First-principles data

When monoclinic LiAg2ScBi2 (space group C2/m) is calculated with DFT-PBEsol (remark: doubtful), the unit-cell parameter a is 7.900 Å.
When a sheet of PtOF2 is calculated with SOGGA, the EA is 7.9 eV.
We ran HISS on a F_O center in a sheet of NiO2 (substituted fraction x = 1/24) (remark: doubtful: the cell's symmetry or starting geometry may have kept it from a lower structure) and found that its calculated largest Eg near the Fermi energy is 1.959 eV, its calculated occupied-unoccupied gap is 1.959 eV and its largest on-site spin moment is 0.831 μ_B.
When a S_O center (site 2 of 4) in orthorhombic KB2TaO6 (space group Pmn21) (substituted fraction x = 1/24) is calculated with DFT-HSE06, the calculated largest Eg near the Fermi energy is 4.063 eV and the calculated occupied-unoccupied gap is 4.063 eV.
We ran DFT-PBEsol on a Ge_In center in hexagonal HfAuIn (space group P-6m2) (substituted fraction x = 1/12) (remark: doubtful) and found that its density of states within about 0.4 eV of the Fermi energy is 0.454 states/eV per atom.
We ran DFT-PBEsol on tetragonal Sc3PdGa2 (space group P4/mmm) and found that its stiffness matrix element C33 is 118.7 GPa, its stiffness matrix element C44 is 62.58 GPa, its Poisson's ratio (Voigt–Reuss–Hill average) is 0.321, its longitudinal wave speed cL in a polycrystal is 5.032 km s⁻¹, its vt (polycrystal) is 2.586 km s⁻¹ and its θD^el is 329.5 K.
When Mg4PdPtCu6 (space group R-3m) is calculated with DFT-r2SCAN, the formation enthalpy is -0.3 eV atom⁻¹.
We ran DFT-PBEsol on Sr2ZnGa2 (space group C2/m) and found that its incompressibility is 39 GPa.
When a neutral H interstitial in WAl3 (space group C2/m) (32-atom cell) is calculated with DFT-r2SCAN, the density of states within about 0.4 eV of the Fermi energy is 0.179 states/eV per atom.
We ran DFT-r2SCAN on the hexagonal Ru5Rh(11-20) surface (space group P-6m2) (6.7 Å thin film) and found that its average nearest-neighbor distance is 2.545 Å, its extent of the slab's atomic coordinates along the surface normal is 5.221 Å and its shortest interatomic distance is 2.487 Å.
We ran DFT-PBEsol on the clinopyroxene CaFeGe2O6(001) surface (5.2 Å thin film) and found that its surface energy γ is 0.8 J m⁻².
We ran AK13 on a neutral H interstitial in MgCd4SeTe4 (space group Cm) (30-atom cell) and found that its net spin magnetic moment per cell is 1 μ_B and its largest on-site spin moment is 0.276 μ_B.
When the (100) surface of CaMgSb2 (space group Pmmn) (6.5 Å film) is calculated with DFT-r2SCAN, the surface energy γ is 0.8 J m⁻².
When orthorhombic ordered Cd0.75Hg0.25S (space group Amm2) is calculated with DFT-PBEsol, the harmonic mean of the directional hole effective masses is 0.177 m₀, the arithmetic mean of the Voigt and Reuss shear moduli is 17.00 GPa, the Hill-averaged Young's modulus is 46.69 GPa, the Poisson's ratio (Voigt–Reuss–Hill average) is 0.373, the longitudinal wave speed cL in a polycrystal is 3.897 km s⁻¹ and the vt (polycrystal) is 1.753 km s⁻¹.
When the trigonal SrAl2H2(11-20) surface (space group P-3m1) (13.5 Å thin film) is calculated with vdW-DF2, the density of states within about 0.2 eV of the Fermi energy is 0.290 states/eV per atom.
When the tetragonal V4Ru3Co(110) surface (space group P4/mmm) (6.3 Å thin film) is calculated with DFT-r2SCAN (remark: doubtful), the surface energy γ is 2.6 J m⁻².
When a Vac_I^{×} center (next to 1 Rb and 5 Tl) in orthorhombic RbTl3I4 (space group Cmmm) (32-site supercell) is calculated with DFT-HSE06, the calculated largest Eg near the Fermi energy is 2.605 eV and the calculated occupied-unoccupied gap is 0.000 eV.
When tetragonal Ba4Li3AgCu4As8 (space group I-42m) is calculated with DFT-HSE06, the density of states within about 0.4 eV of the Fermi energy is 0.301 states/eV per atom and the ΔH_mix relative to BaAgCuAs2 (P4/nmm) and BaLiCuAs2 (P4/nmm) is -6.330 meV/atom.
We ran DFT (LDA) on Re substituting for V in CaV2O6 (space group C2/m) (16.7% Re) (remark: doubtful: the moment doesn't fit the electron count, so bands are partly filled on this k-mesh) and found that its net spin magnetic moment per cell is 1.464 μ_B and its largest on-site spin moment is 0.468 μ_B.
When orthorhombic ZrPd2Cu (space group Pmmn) is calculated with EAM (force field) (remark: without LO-TO splitting), the ω_max(Γ) is 220 cm^-1.
When the (100) surface of Cs2CaI4 (space group I4/mmm) (6.0 Å film) is calculated with DFT-HSE06, the average nearest-neighbor distance is 3.297 Å, the extent of the slab's atomic coordinates along the surface normal is 3.903 Å and the shortest interatomic distance is 3.035 Å.
When the orthorhombic Zr3RhN(110) surface (space group Cmcm) (9.4 Å thin film) is calculated with DFT-HSE06, the E_vac − EF is 3.2 eV.
When the orthorhombic BaTeS3(001) surface (space group Pnma) (22.0 Å thin film) is calculated with DFT-PBEsol, the surface energy γ is 0.3 J m⁻².
We ran SevenNet-l3i5+D3(BJ) (machine-learned potential) on a Vac_Na^{×} center (site 1 of 2) in rhombohedral KNa2YI6 (space group R3) (relative to the pure elements, supercell of 30 atoms) and found that its ΔEf is 1.9 eV.
When the trigonal CaScCu2Ge2(11-20) surface (space group P-3m1) (6.3 Å thin film) is calculated with DFT-HSE06, the calculated VBM–CBM gap is 0.0 eV.
We ran MACE-MPA-0+D3(BJ) (machine-learned potential) on monoclinic LuScH2O2Se2 (space group Pm) and found that its atomic volume is 15 Å³ per atom.
We ran DFT-r2SCAN on orthorhombic Ni2In3Au5Ag2 (space group Imm2) and found that its average distance from In to its 12 nearest neighbors is 2.957 Å.
When rhombohedral Mn3Cu3Se8 (space group R-3m) is calculated with DFT-r2SCAN, the density of states within about 0.4 eV of the Fermi energy is 0.442 states/eV per atom, the spin polarization near EF is 38.97 % and the largest on-site spin moment is 3.345 μ_B.
When the tetragonal Fe8Pt(100) surface (space group I4/mmm) (4.3 Å thin film) is calculated with r²SCAN+SOC, the density of states within about 0.2 eV of the Fermi energy is 0.990 states/eV per atom, the largest on-site spin moment is 3.125 μ_B and the maximum absolute m_orb over all atomic sites is 0.073 μ_B.
We ran PET-OMAD-S (machine-learned potential) on tetragonal ScRh2Si (space group I4/mmm) and found that its stiffness matrix element C44 is 81.24 GPa, its Poisson's ratio (Voigt–Reuss–Hill average) is 0.338, its longitudinal wave speed cL in a polycrystal is 5.902 km s⁻¹, its vt (polycrystal) is 2.921 km s⁻¹ and its θD^el is 404.4 K.
When the orthorhombic RbNbS3(010) surface (space group Cmc21) (12.2 Å thin film) is calculated with DFT-r2SCAN (remark: doubtful: it includes the strain energy of another functional's geometry), the surface energy γ is 0.1 J m⁻².
When a Ge_Sb center in monoclinic Au7AgIn2Sb2 (space group C2/m) (substituted fraction x = 1/4) is calculated with GAM (remark: doubtful: it includes the strain energy of another functional's geometry), the ΔE_sub is 0.2 eV.